Calculated properties

[r2SCAN] (110) Ca2LaNi surface (P4mm, #99), 5.0 Å film: surface energy γ = 0.56 J/m^2
[r2SCAN+D4] MgI2 (P3m1, #156), sulfur-for-iodine substitution (site 3 of 6), 1 in 24: substitution energy = 1.74 eV
[PBEsol+U] CdInGaO4 (Cm, #8), silver-for-cadmium substitution, 1 in 4: net magnetic moment of the simulation cell (spin only) = 0.938 μ_B, maximum spin magnetic moment on a single atom = 0.379 μ_B
[HSE06] (010) Ti3AuAl2 surface (Cmmm, #65), 17.6 Å film: electron work function = 4.16 eV
[TASK] (10-10) SrMgSe2 surface (R-3m, #166), 9.5 Å film (remark: doubtful: the cells may differ in a second way, such as a distortion that only some of them made, so their differences needn't come from the stated change): IP = 4.31 eV
[BEEF-vdW] MgO (Fm-3m, #225), rhenium-for-magnesium substitution, 1 in 27: calculated largest energy gap near the Fermi level = 3.267 eV, calculated electronic gap between occupied and empty levels = 0.000 eV [measured: undoped MgO (Fm-3m): band gap = 7.7 eV (direct, optical)]
[PBEsol] Mg4Sc5Ni (P4/mmm, #123), cadmium-for-magnesium substitution (site 1 of 2), 25% Cd (remark: doubtful: a missing or small moment may come from starting with too little spin, or none): net magnetic moment of the simulation cell (spin only) = 0.046 μ_B, maximum spin magnetic moment on a single atom = 0.086 μ_B, degree of spin polarisation around E_F = 1.66 %
[WC] Hf2Rh (Fd-3m), neutral Hf-on-Rh antisite, 24-atom cell, Rh-rich (remark: doubtful: it includes the strain energy of another functional's geometry): defect formation enthalpy ΔH_f = 2.69 eV
[r2SCAN] Sc5PdGa4 (P4/mmm), (110) surface, 9.4 Å film: electron work function = 3.82 eV
[HSE06] CaY2Rh9 (C2/m, #12), neutral interstitial carbon atom, 36-atom cell, from the pure elements (remark: doubtful: it includes the strain energy of another functional's geometry): defect formation enthalpy ΔH_f = 1.22 eV
[r2SCAN] Rb2AgBr3Cl (Amm2, #38), selenium-for-chlorine substitution, 12.5% Se (remark: doubtful: the cells may differ in a second way, such as a distortion that only some of them made, so their differences needn't come from the stated change): average distance from the dopant atom to the nearest neighboring atom = 2.593 Å
[HSE06] CaCu2GeS4 (I-42m, #121), selenium-for-sulfur substitution, 1 in 16 (remark: doubtful: it includes the strain energy of another functional's geometry): substitution energy = 0.21 eV
[r2SCAN] Zn3Al2Sn3N8 (P-4, #81), neutral aluminum vacancy (site 2 of 2), 32-atom cell, from the pure elements (remark: doubtful: the cell, or its vacuum, may be too small for this result): defect formation enthalpy ΔH_f = 8.95 eV
[r2SCAN] Ca3Cu7ZnAg (R-3m, #166): atomic volume = 16.6 Å3/atom
[BEEF-vdW] Y4Hf2AsP5 (C2/m, #12): formation energy = -1.49 eV/atom
[r2SCAN+D3(BJ)-ATM] ordered Cs0.2Rb0.8F (C2/m, #12): atomic volume = 23.0 Å3/atom
[BEEF-vdW] Nb4Rh4AsP3 (Pm, #6): density of states within about 0.4 eV of the Fermi energy = 0.665 states/eV per atom, mixing enthalpy with respect to Pnma NbRhP and Pnma NbRhAs = 2.800 meV per atom
[r2SCAN+D3(BJ)] Zn3SSeTe (Pm, #6), antimony-for-tellurium substitution (site 1 of 2), 1 in 4 (remark: doubtful): substitution energy = 1.63 eV
[r2SCAN] Rb2PdSSe (Cmc21, #36), neutral interstitial hydrogen atom, 30-atom cell: maximum host-atom displacement = 0.192 Å
[HSE06] CuCo2Te4 (I41/amd, #141): density of states within about 0.4 eV of the Fermi energy = 0.243 states/eV per atom
[r2SCAN] (010) NiAgCu2Al6 surface (Cm, #8), 6.2 Å film: electron work function = 4.66 eV
[PBEsol] Ga2AlAs3 (Cc, #9) (remark: without LO-TO splitting): highest Γ-point phonon frequency = 349 cm^-1
[r2SCAN] K2HfH6 (P-62m): cell length a = 6.311 Å, lattice constant c = 3.251 Å, calculated density = 3.891 g/cm^3, mean distance to the closest neighbouring atom = 2.134 Å, mean nearest-neighbour distance of H = 1.996 Å
[sX-LDA] (100) ordered GaAs0.8Sb0.2 surface (I-4, #82), 9.1 Å film: calculated VBM–CBM gap = 1.15 eV